Q: What does binary-encounter-Bethe (BEB) theory on Hartree-Fock orbitals with an ωB97M-V threshold give for gaseous Bi(OH)2 (name: dihydroxobismuth) (remark: not checked against measurements)?
A: The Maxwellian electron-impact ionization rate coefficient at Te = 2 eV is 4e-16 m³/s, the Maxwellian electron-impact ionization rate coefficient at Te = 3 eV is 2.3e-15 m³/s, the Maxwellian electron-impact ionization rate coefficient at Te = 5 eV is 1.2e-14 m³/s and the Maxwellian electron-impact ionization rate coefficient at Te = 10 eV is 5.7e-14 m³/s.

Task: estimate the binary-encounter-Bethe (BEB) theory on Hartree-Fock orbitals with an ωB97M-V threshold result for gaseous MnF (name: manganese monofluoride) (remark: not checked against measurements; Hartree-Fock's electronic state may differ from DFT's).
Answer: Maxwellian electron-impact ionization rate coefficient at Te = 2 eV 3.2e-16 m³/s, Maxwellian electron-impact ionization rate coefficient at Te = 3 eV 1.7e-15 m³/s, Maxwellian electron-impact ionization rate coefficient at Te = 5 eV 8e-15 m³/s and Maxwellian electron-impact ionization rate coefficient at Te = 10 eV 3.3e-14 m³/s

Q: What does binary-encounter-Bethe (BEB) theory on Hartree-Fock orbitals with an ωB97M-V threshold give for gaseous BiOF (name: fluorooxobismuth) (remark: not checked against measurements)?
A: The Maxwellian electron-impact ionization rate coefficient at Te = 2 eV is 1.3e-16 m³/s, the Maxwellian electron-impact ionization rate coefficient at Te = 3 eV is 1.1e-15 m³/s, the Maxwellian electron-impact ionization rate coefficient at Te = 5 eV is 7.6e-15 m³/s and the Maxwellian electron-impact ionization rate coefficient at Te = 10 eV is 4.1e-14 m³/s.

Task: estimate the binary-encounter-Bethe (BEB) theory on Hartree-Fock orbitals with an ωB97M-V threshold result for gaseous GeH(OH)2 (name: hydridodihydroxogermanium) (remark: not checked against measurements).
Answer: Maxwellian electron-impact ionization rate coefficient at Te = 2 eV 2e-16 m³/s, Maxwellian electron-impact ionization rate coefficient at Te = 3 eV 1.4e-15 m³/s, Maxwellian electron-impact ionization rate coefficient at Te = 5 eV 8.4e-15 m³/s and Maxwellian electron-impact ionization rate coefficient at Te = 10 eV 4.4e-14 m³/s